{"compound": "BaSnZr2O6", "space_group": "Amm2", "method": "DFT-PBE", "remark": "doubtful", "directionally averaged hole effective mass (harmonic mean) [m_0]": 3.284}
{"compound": "InVO4", "space_group": "I41/a", "system": "under uniaxial strain of -1.5% in the [110] direction", "method": "DFT-PBEsol", "remark": "doubtful", "directionally averaged hole effective mass (harmonic mean) [m_0]": 1.924}